Computed values

MS0 gives 2H delafossite AgAlO₂ (biaxial ε_∥ = +1.2%, (11-20) plane) a median energy of the optical transitions of 4.867 eV, an energy relative to the unstrained cell of 3.777 meV/atom and a mean in-plane stress, positive in tension of 4.840 GPa.
DFT-PBEsol predicts that orthorhombic Ag₆Cu₂Zn (Fmmm, #69) (remark: without LO-TO splitting) has a highest zone-center phonon of 190 cm-1.